Calculated properties

We ran r2SCAN+rVV10 with HSE06 band edges on molybdenum(100) on LiC(101) (remark: this method failed a lab check: a barrier's change between two metals on one substrate) and found that its electron Schottky barrier is 0.41 eV and its hole Schottky barrier is 4.23 eV.
We ran r2SCAN+rVV10 with HSE06 band edges on TiRu(110) on cubic cadmium sulfide (110) (remark: this method failed a lab check: a barrier's change between two metals on one substrate) and found that its electron Schottky barrier is -0.20 eV and its hole Schottky barrier is 2.31 eV.